Calculated properties

AuLuSe₂ in Pnnm
functional: PBE
heat of formation: -1.1 eV/atom

SbCO2I3 in R32
functional: r2SCAN+D4
heat of formation: -0.7 eV/atom